gas-phase reaction MoO2Br2 + Si(OSiH3)3 → MoO2Br + SiBr(OSiH3)3, second reactant: a molecular model of an E′ centre, which is a threefold Si with an unpaired electron; surface modeled: silica
functional: transition-state theory with Eckart tunneling on ωB97M-V//ωB97X-D3(BJ)
remark: not checked against measurements; the pair has a much lower bound form, so the molecule may stay on the site instead; part of the path wasn't followed, so the barrier may be higher; overstated, as the saddle lies below the reactants; another path may be far faster
log₁₀[k_∞(100 °C)/(cm³ molec⁻¹ s⁻¹)]: -15.7
log₁₀[k_∞(200 °C)/(cm³ molec⁻¹ s⁻¹)]: -15.9
log₁₀[k_∞(300 °C)/(cm³ molec⁻¹ s⁻¹)]: -16.0
log₁₀[k_∞(400 °C)/(cm³ molec⁻¹ s⁻¹)]: -16.0

ligand redistribution NbBr₅(g) + Al(C₂H₅)₃(g) → Nb(C₂H₅)Br₄(g) + Al(C₂H₅)₂Br(g)
functional: r²SCAN-D4//ωB97X-D3(BJ)
remark: not checked against measurements
enthalpy of the singlet transition state for step 2 of 2 relative to the separated reactants at 298 K: -51.4 kJ/mol

the reaction NH2* + O* → NH* + OH* on Si-terminated NiSi2(111)
functional: rev-vdW-DF2
remark: not checked against measurements
reaction energy with each species adsorbed separately: 0.09 eV

monoclinic hafnium dioxide (space group P2₁/c), S_O center, 3-coordinate O site, mean O–Hf bond length 2.08 Å, spin-only moments 1 μB (charge +5) and 0 μB (charge +4)
functional: DFT (r2SCAN)
remark: it has rearranged away from the named sites; one charge is never the lowest (negative U); the same atoms are lower as another defect; an unsure charge correction; one charge would lose its carrier to a band; from an extrapolated curve; such values missed their lab check
lattice relaxation energy in charge state +5, starting from the relaxed structure of charge state +4: 1.08 eV
dimensionless Huang–Rhys coupling constant S for the defect relaxing in charge state +5 from its charge +4 geometry: 30

α-cristobalite SiO2(101) with 4.9 single silanols per nm², reaction O-HfCl3* + N2H4 → O-HfCl2(NHNH2)* + HCl (co-reactant's ligand exchange; following O-H* + HfCl4 → O-HfCl3* + HCl; the grafted Hf is bonded to one O and one OH of the surface), 1.63 nm² cell
functional: r²SCAN+rVV10
length of the newly formed Hf-N bond in the product: 2.00 Å
length of the newly formed H-O bond in the product: 0.98 Å

intermetallic In₅Bi₃ (space group I4/mcm), relaxed using the r2SCAN functional
functional: LAK + Boltzmann transport with a constant mean free path
remark: not checked against measurements; without dispersion, so weakly bound layers or chains may lie too far apart
orbital contribution to the transverse MR ratio (3-axis avg., B·λ = 100 T·nm): 11 %
orbital contribution to the transverse MR ratio (3-axis avg., B·λ = 1000 T·nm): 190 %
longitudinal orbital MR (three-axis average, field × mean free path = 100 T nm): 5.5 %
longitudinal orbital MR (three-axis average, field × mean free path = 1000 T nm): 56 %

zinc-blende Ge₀.₅Si₀.₅, Be_Si center, ordered model, q = -2, without phonon-carrier scattering
functional: PBEsol (partly with r²SCAN force constants) + T-matrix and Boltzmann transport
remark: the same calculation in r2SCAN missed its lab check on dopants that give free carriers; the change in the bonds probably reaches beyond the atoms calculated; the real, disordered material conducts heat much less well
defect density threshold for 10% suppression of κ_ph at T = 300 K: 3.3e+19 per cm³
defect density threshold for 50% suppression of κ_ph at T = 300 K: 4.2e+20 per cm³

InGaZnO₄ with an amorphous structure, Ga atom (with a share of the trapped electrons; neighbours O at 1.84, 1.88 and 1.89 Å; nearest metal In at 2.63 Å; 2.2 Å from the defect) at an O vacancy holding one H (charge -1; as H on metal; the missing O was bonded to 1 In and 3 Ga; nearest metals Ga at 2.0 Å, Ga at 2.2 Å, Ga at 2.5 Å, In at 2.5 Å and In at 2.9 Å)
functional: LAK ΔSCF on r²SCAN geometries
remark: not checked against measurements; a learned potential made the glass; metals trap two of the electrons, and in HSE06 such forms are almost never as stable as charge +1; without the cell's charged background, about 0.2 eV higher per unit of positive charge
Ga 2p BE shift vs. mean Ga BE of the defect-free film: -0.37 eV

the reaction AlCl2F* → AlCl2* + F* on Al-terminated Al3Ti(110)
functional: r²SCAN+rVV10//rev-vdW-DF2
remark: this method puts whole depositions too far uphill
reaction energy with each species adsorbed separately: 0.50 eV

dissociation of adsorbed MoO₂Br₂ into adsorbed MoOBr₂ and O on Mo(321)
functional: harmonic transition-state theory on rev-vdW-DF2
remark: this method missed its lab check on barriers; it probably has a faster way to split; further bonds break past the saddle
200 °C forward rate constant, log10(k/s⁻¹): 10.7
300 °C forward rate constant, log10(k/s⁻¹): 11.1
400 °C forward rate constant, log10(k/s⁻¹): 11.4
log10 of the reactive sticking coefficient at 300 °C: 0.0

amorphous Ta2O5 with 4.7 OH per nm², reaction O-H* + Ru(EtCp)2 → O-Ru(EtCp)* + EtCpH (Ru(EtCp)2 = bis(ethylcyclopentadienyl)ruthenium) at a full inhibitor layer of aniline (bound by aniline + OH* → C6H6N* + H2O; 3.9 per nm²), less one molecule per cell,, 1.27 nm² cell, gas at 10 Pa
functional: transition-state theory on ωB97M-V//r²SCAN+rVV10
remark: not checked against measurements; from a constrained structure, not a true saddle; one patch of a glass that a learned potential made; the slab has a lower form; with estimated vibrations
log10 of the rate constant of the reverse reaction in s⁻¹ at 250 °C: 12.7

interstitial H near the interface of amorphous HfO2 on amorphous InGaZnO4, 6.8 Å into the amorphous InGaZnO4 from interface 1, bonded to 1 O at charge +1, bonded to 1 O at charge -1, Fermi level at the VBM of amorphous InGaZnO4, against H2 molecules
functional: hybrid DFT (HSE06)
remark: one site in one model; not checked against measurements
formation energy (q = +1): -3.30 eV